Simulation summary

Q: What does HSE12s give for Y$_2$MnPt$_3$Si$_4$ [P-4m2]?
A: The average volume per atom is 16.6 Å3/atom.

Task: estimate the AM05 result for CsLi2Cl3 [P-4m2] (on the lattice of CsLi2Br3).
Answer: Hill shear modulus 6.03 GPa, modulus of elasticity (Hill average) 14.73 GPa, C11 22.10 GPa, C12 0.06 GPa and C13 4.66 GPa

Task: estimate the HSE result for Y6WS12 [R-3].
Answer: length of lattice vector a 11.65 angstrom, cell parameter along the c axis 11.22 angstrom, ρ 4.166 g/cm3, average distance from each atom to its closest neighbor 2.545 angstrom, minimum distance from Y to its nearest neighbors 2.639 angstrom and longest Y bond length in the first coordination shell 3.075 angstrom

Q: What does Hartree-Fock give for Ag$_4$C$_4$N$_4$Te$_3$S [Pm] (+4.5% biaxial strain in (001), no Poisson relaxation)?
A: The calculated E$_g$ (direct) is 8.525 eV.

Q: What does r²SCAN give for Y$_6$Ir$_4$AgAu [I4/mmm] (remark: without LO-TO splitting)?
A: The highest phonon wavenumber at q = 0 (without LO–TO splitting) is 196 cm⁻¹.

Q: What does HSE give for Pt$_3$CoGe$_4$ [Pm]?
A: The density of states within about 0.2 eV of the Fermi energy is 0.237 states/eV per atom.

Q: What does GGA-PBEsol give for MoRu2Al6 [Fmmm]?
A: The density of states within about 0.2 eV of the Fermi energy is 0.707 states/eV per atom.

Task: estimate the BEEF-vdW result for KPtAu3C6N6 [P312] (remark: doubtful: a missing or small moment may come from starting with too little spin, or none).
Answer: density of states within about 0.4 eV of the Fermi energy 0.330 states/eV per atom

Q: What does HSE give for Hf3Ti3Ru4Ir2 [P4/mmm]?
A: The enthalpy of formation is -0.94 eV/atom.

Q: What does GGA-PBEsol give for La$_2$NiSb [Pnma] (remark: without LO-TO splitting)?
A: The highest phonon wavenumber at q = 0 (without LO–TO splitting) is 182 cm⁻¹.

Task: estimate the SG4 result for NaAuF$_4$ [P4/mmm].
Answer: enthalpy of formation -1.35 eV/atom

Task: estimate the DD-r2SCANH result for La$_2$SnBr$_2$ [R-3m].
Answer: calculated E$_g$ 0.74 eV

Task: estimate the GGA-PBEsol result for Zn$_2$P$_2$O$_7$ [P2$_1$/c] (remark: without LO-TO splitting).
Answer: highest phonon wavenumber at q = 0 (without LO–TO splitting) 1166 cm⁻¹

Q: What does HSEsol give for AlTaNi$_2$ [P4/mmm]?
A: The density of states within about 0.2 eV of the Fermi energy is 0.470 states/eV per atom.

Task: estimate the WC result for Cd$_3$In [Pm-3m] (+0.8% (001) biaxial strain) (remark: doubtful).
Answer: energy relative to the unstrained structure 0.814 meV atom⁻¹

Q: What does CHGNet 0.3.0 (machine-learned potential) give for infinite-layer YNiO$_2$?
A: The average volume per atom is 11.6 Å3/atom.

Task: estimate the PBEsol+DMFT result for Cd2WNbN4 [P-6m2, no. 187].
Answer: highest long-lived on-site d-electron moment in the paramagnetic (PM) phase 0.269 μ_B, max. d-shell μ$_{inst}$ 1.572 μ_B and mass enhancement m*/m 1.194

Task: estimate the r²SCAN result for LaNiNb2O7Cl [P4/mmm].
Answer: average volume per atom 14.7 Å3/atom

Task: estimate the AM05 result for MoPt$_3$ [Pm-3m] (+1.5% (001) biaxial strain).
Answer: net spin moment 0.38 μB per atom

Q: What does r2SCAN+rVV10 give for SnGeSe3 [P-31m]?
A: The spectral reflectance at 589 nm is 34.63 %, the real refractive index (589 nm) is 3.463, the optical constant k at λ = 589 nm is 1.127, the real refractive index (193 nm) is 1.599 and the optical constant k at λ = 193 nm is 2.198.

Task: estimate the HSE06+D3(BJ) result for VSn$_2$S$_2$Te$_2$Se$_2$ [C2/m].
Answer: maximum spin magnetic moment on a single atom 1.769 μ_B

Q: What does r²SCAN give for W$_6$AgSe$_8$ [R-3]?
A: The ρ is 9.657 g/cm3, the average distance from each atom to its closest neighbor is 2.555 angstrom, the length of lattice vector a is 9.830 angstrom, the cell parameter along the c axis is 11.36 angstrom and the ⟨d$_{NN}$⟩ (W site, 9-fold coordination) is 2.649 angstrom.

Q: What does MACE-MPA-0 (machine-learned potential) give for TiSn2O6 [P-31m]?
A: The enthalpy of formation is -2.12 eV/atom.

Q: What does vdW-DF2 give for ordered Ge$_{0.75}$Si$_{0.25}$C [Pm]?
A: The density of states within about 0.2 eV of the Fermi energy is 0.224 states/eV per atom.